First-principles data

1. InP, point defect P_i, charge +1, Cs symmetry, local vibrational mode: the 5th highest of 7 found about its light atoms, mostly of atoms other than the defect's P, in a phonon gap: DFT (r2SCAN) E_kin(atom)/E_kin(mode) for P at 2.23 Å from the defect's P (higher ratio of 2 such atoms) 0.39, fraction of the mode's kinetic energy on a P atom 2.23 Å from the defect P (smaller fraction of 2 such atoms) 0.38, fractional contribution of a nearby indium atom to the kinetic energy of the mode (greater of 2 such contributions) 0.03, normalised kinetic energy distribution (KED) weight of the In atom contributing less to the mode out of 2 nearby 0.03, fractional contribution to the mode kinetic energy from a P atom in the neighbourhood of the defect 0.03
2. H-passivated Si(100)-2×1 surface made up of H–Si–Si–H dimers, band of the bend of SiH bonded to three Si (8 modes per cell) at the reacting site before the step Si-H* + Mo(NtBu)2(NMe2)2 → Si-Mo(NtBu)2(NMe2)* + HNMe2, cell area 1.2 nm²: r2SCAN+rVV10 position of the band's lowest-lying mode in the harmonic approximation 599 1/cm, highest harmonic frequency in the band 634 1/cm
3. the reaction Ir(EtCp)(cod)* → Ir(cyclo[C(CHCH3)CHCHCHCH])(cod)* + H* on Ir(111) precovered with 3.7 CO per nm², 1.61 nm² cell, cod: 1,5-cyclooctadiene: optB88-vdW//rev-vdW-DF2 (remark: the same calculation in rev-vdW-DF2 missed its lab check on clean surfaces' barriers) activation energy (Ea) relative to the adsorbed reactant state 0.78 eV
4. PbTiO3 in its perovskite form, (111) film strained biaxially by +2%, Cm symmetry, apc ≤ bpc ≤ cpc: DFT (PBEsol) (remark: not checked against measurements) a 3.981 Å, lattice constant b 3.981 Å, unit-cell edge length c 4.066 Å, unit-cell volume per formula unit (V/Z) 64.34 Å^3, average bond angle at anions shared by neighboring octahedra 166.5 degrees, maximum lattice angle deviation from 90° 2.6 degrees
5. α-cristobalite SiO2(101) with 4.9 single silanols per nm², Zr atom (in C9H24N3O3Zr; bonded to 3 N, and to 2 O of the surface) of the adsorbed product of the step O-Zr(NEtMe)3* + O3 → O-Zr(NEtMe)2(NMeCHMe-OOOH)* (earlier: Zr(NEtMe)4 binds at O-H and loses NEtMe as HNEtMe), coverage 0.61 per nm²: PBEsol ΔSCF on r2SCAN+rVV10 geometries (remark: not checked against measurements; the product may have lower forms; less sure for a transition metal in a compound) core-level Zr 3d5/2 binding-energy shift (relative to Zr bonded to 4 N in gaseous Zr(NEtMe)4) 0.81 eV
6. intermediate of the gas-phase abstraction MoO2Br2 + GeH3 → MoO2Br + GeH3Br, doublet, with both the old and the new bonds, off the path: r2SCAN-D4//ωB97X-D3(BJ) (remark: not checked against measurements) ΔH(298 K) relative to separated reactants -31.4 kJ mol⁻¹
7. hexafluoroacetylacetone (enol) adsorbed on bare wurtzite ZnO(10-10), coverage 0.75 per nm², intact: r2SCAN+rVV10 (remark: at best metastable, as a reacted form is lower in r2SCAN+rVV10) shortest interfacial C-Zn bond, adsorbate C to substrate Zn 2.11 Å, shortest interfacial O-Zn bond, adsorbate O to substrate Zn 1.99 Å, shortest interfacial C-O bond, adsorbate C to substrate O 1.48 Å, r_min(H···O), hydrogen bond O–H···O with adsorbate as H donor 1.50 Å, largest Δr(C–C) upon adsorption 0.171 Å, largest Δd(C-O) on adsorption 0.052 Å
8. HCOOH* dissociation to COOH* + H* on I/Mo(321) with 5.4 I atoms/nm², surface cell area 1.11 nm²: RPBE//rev-vdW-DF2 (remark: not checked against measurements; the layer rearranges into a higher form than its reference, and a lower one may exist) energy of reaction with all species adsorbed separately -0.68 eV